Computed values

tetragonal ordered Sn<sub>0.125</sub>Ge<sub>0.625</sub>Si<sub>0.25</sub> in I-4, tetragonal; HSE06 (remark: doubtful: it includes the strain energy of another functional's geometry); energy of formation 0.04 eV/atom
TiIrGe in P63/mmc; LDA (remark: doubtful: it includes the strain energy of another functional's geometry); energy of formation -0.71 eV/atom
hexagonal La-Al compound LaAl in P6<sub>3</sub>/mmc, hexagonal; r2SCAN; density 5.172 g/cm³; mean distance to the nearest neighbour 2.970 Å; lattice constant a 4.666 Å; lattice constant c 11.30 Å; mean distance from the La site to its 6 nearest neighbours 3.246 Å; vs measured: LaAl (Cmcm): density = 5.145 g/cm³ (X-ray density)
rhombohedral ordered Hg<sub>0.4</sub>Cd<sub>0.6</sub>S in R3m, rhombohedral; PBEsol; lowest optical phonon at the zone centre (negative if imaginary) 20.91 cm⁻¹
hexagonal SrCaNI in P-6m2, hexagonal; PBEsol; bulk modulus 51 GPa
trigonal Cd<sub>2</sub>PbSTe<sub>2</sub> in P3m1, trigonal; HSE06; calculated smallest direct gap 1.054 eV
monoclinic lead cadmium tin telluride PbCdSn<sub>2</sub>Te<sub>4</sub> in P2/m, monoclinic, -2.4% axial strain along [001] at fixed cross-section; PET-OMat-S (machine-learned potential); energy relative to the unstrained cell 3.760 meV/atom; uniaxial stress, positive in tension -1.566 GPa
hexagonal titanium germanide Ti<sub>2</sub>Ge in P-62m, hexagonal; vdW-DF-cx; density of states within about 0.2 eV of the Fermi level 0.609 states/eV per atom